Simulation summary

| crystal | symmetry | functional | alloy formation enthalpy from the P6/mmm parent compounds TiB₂ and HfB₂ [meV atom⁻¹] | Voigt-Reuss-Hill Poisson ratio ν_VRH | longitudinal wave speed cL in a polycrystal [km s⁻¹] | shear sound speed (polycrystalline) [km s⁻¹] | Debye temperature from elastic constants [K] |
|---|---|---|---|---|---|---|---|
| HfTiB₄ | No. 71 | DFT-PBE | 27.05 | 0.129 | 8.501 | 5.546 | 860.3 |